Simulation summary

According to AM05, HfCu3Se4 (space group P-43m) has a calculated band gap of 0.00 eV.

At the GGA-PBEsol level, ordered Cd0.5Zn0.5Ga2O4 (space group R3m, #160) shows a volume of 10.9 Å³ per atom.

At the r²SCAN level, CuAl2-type Ta2Ni (+3% biaxial strain in (001), no Poisson relaxation) shows a density of states within about 0.2 eV of the Fermi level of 0.883 states/eV per atom, an energy relative to the unstrained cell of 44.60 meV/atom and a mean in-plane stress, positive in tension of 14.39 GPa.

According to r²SCAN, BaZnAlSi2 (space group I-4m2) has a volume of 20.9 Å³ per atom.

At the r²SCAN level, NbRu2Pt (space group P4/mmm) (+1.12% shear strain between [100] and [001]) (remark: without LO-TO splitting) shows a highest zone-center phonon of 208 cm⁻¹.

According to r2SCAN+D3(BJ)-ATM, RhPtZnGa (space group Pmmm, #47) (remark: doubtful) has a mean Fermi velocity of 6.049 10⁵ m/s.

At the GGA-PBEsol level, MgZn2Se3 (space group Cm, #8) shows a static dielectric constant of 9.2.

At the r²SCAN level, Heusler ZrNi2In (space group Fm-3m) shows a density of states within about 0.2 eV of the Fermi level of 0.774 states/eV per atom and a mean Fermi velocity of 3.528 10⁵ m/s.

According to PBE0, Rb2ZnSnTe4 (space group I-42m) has a bulk modulus of 16 GPa.

According to PBEsol+SOC, VRuPtAu (space group Pmmm, #47) ((100) plane strained biaxially by -3%) has a magnetic moment of 0.12 μB per atom.

According to r²SCAN, AgGaO2 (space group I-42d, #122) (+1.2% axial strain in the [110] direction) has an energy relative to the unstrained cell of 0.452 meV/atom and a uniaxial stress, positive in tension of 0.888 GPa.

At the HSE06+D3(BJ) level, AgAsCO (space group P21/m, #11) shows a lowest optical phonon at the zone centre (negative if imaginary) of 27.64 cm⁻¹.

According to GGA-PBEsol, Ca7MgSi4 (space group P-43m, #215) has an electron effective mass of 0.60 electron masses.

At the HSE level, Mo2Rh (space group Cmme, #67) shows a volume of 14.9 Å³ per atom.

According to SevenNet-l3i5 (machine-learned potential), SrYGa4 (space group F-43m) has a Poisson's ratio (Hill average) of 0.372, a longitudinal speed of sound in a polycrystal of 3.709 km/s, a transverse speed of sound in a polycrystal of 1.673 km/s and an elastic Debye temperature of 201.2 K.

At the HSE level, Co3Si (space group P63/mmc, #194) (-2.4% axial strain in the [0001] direction) shows a lowest optical phonon at the zone centre (negative if imaginary) of -45.99 cm⁻¹.